First-principles data

r²SCAN+rVV10 gives tetragonal CuInTe$_{2}$(110) grown on cubic AlSb(110) an ideal work of adhesion of 1.21 J/m2, a min. cross-interface atomic distance of 2.53 Å and an interfacial dipole step Δ$_{dip}$ of -0.04 eV.